We ran r2SCAN+D3(BJ) on Al4Ga4Se7Te (space group P3m1) (uniaxially strained by +2% along [11-20]) (remark: without LO-TO splitting) and found that its highest Γ-point phonon frequency is 456 cm^-1. We ran r²SCAN on Hf2N2Se (space group P-3m1) (remark: without LO-TO splitting) and found that its highest Γ-point phonon frequency is 599 cm^-1. We ran PET-OMat-S (machine-learned potential) on CoGe4Pd (space group R-3m) ((0001)-plane biaxial strain: -3%) (remark: without LO-TO splitting) and found that its highest Γ-point phonon frequency is 260 cm^-1. We ran r²SCAN on Sc2InGaO6 (space group P-3m1) (-3% uniaxial strain along [0001]) (remark: without LO-TO splitting) and found that its highest Γ-point phonon frequency is 689 cm^-1. When Be2ZnCdSe4 (space group Pc) is calculated with r²SCAN (remark: without LO-TO splitting), the highest Γ-point phonon frequency is 504 cm^-1. We ran GGA-PBEsol on C4TaTi4V3 (space group R3m) (remark: without LO-TO splitting) and found that its highest Γ-point phonon frequency is 750 cm^-1. When SrZn5 (space group P6/mmm) (fixed SrPt5 cell) is calculated with PET-OMat-S (machine-learned potential) (remark: without LO-TO splitting), the highest Γ-point phonon frequency is 188 cm^-1. When Al4CN2O (space group I-42m) (at p = 6 GPa) is calculated with GGA-PBEsol (remark: without LO-TO splitting), the highest Γ-point phonon frequency is 847 cm^-1.